Computed values

- CaMnO3 (Pnma): r2SCAN+U G-modulus 114 GPa, modulus of elasticity 287 GPa
- NiGe2O5 (R3): r2SCAN+U maximum local magnetic moment 1.70 μ_B, magnetization 0.00 T, min(E_non-FM) − EFM -11 meV per magnetic atom
- Pt2IrTeSe5 (Pnma): HSE06 theoretical lowest direct bandgap 1.20 eV
- chalcopyrite LiInTe2 (I-42d): r2SCAN+rVV10 lowest zone-center optical phonon frequency 43 cm^-1, top of the phonon spectrum at Γ with the LO–TO correction applied 334 cm^-1
- strontium lanthanum oxide Sr2LaO3 (I4/mmm): PBEsol mass density 6.03 g cm⁻³, DOS at the Fermi level 0.22 per eV per atom
- calcium tungsten oxide CaWO4 (I41/amd), (101) surface: r²SCAN surface energy γ 0.53 J m-2
- ScSiTe (P-3m1): r2SCAN+D4 K0 37 GPa
- aluminum phosphide Al17P6 (P-4m2): r²SCAN ΔEf -0.31 eV atom⁻¹
- lithium beryllium oxide Li6BeO4 (C2/c): r²SCAN volume 7.8 Å^3/atom
- scandium hafnium nitride ScHfN2 (R-3m), wavelength: 633, thickness: 10: r²SCAN minimum plasma energy over polarizations 6.73 eV, principal plasma energy ratio ħω_p,mid/ħω_p,max 0.98, energy width ΔE of the transparent range above the lowest plasmon resonance 0.49 eV, reflectance at 633 nm 90 %, localised surface plasmon Q factor (−ε1/ε2) for 633 nm light 7.03, L* 89
- lithium titanium nitride LiTi2N3 (C2/c), (131) surface: r²SCAN surface energy γ 1.18 J m-2
- Sc-Mn-Pd compound ScMn2Pd9 (P4/mmm): r2SCAN+DMFT at 600 K with a fixed double counting (remark: sensitive to the assumed scattering) DMFT-calculated S²/ρ in the PM phase at 600 K 2.4 μW/(cm K²)
- TiVSiO6 (P42nm): r2SCAN+U mass density 4.42 g cm⁻³
- MgHf2Co2CuSb3 (P3m1): r²SCAN K0 120 GPa
- barium palladium germanide BaPd2Ge2 (I4/mmm): PBEsol ΔEf -0.69 eV atom⁻¹
- niobium indium sulfide NbIn4S2 (P-3m1), wavelength: 633, thickness: 10: r2SCAN+rVV10, from the optical spectrum ωp,intra 5.37 eV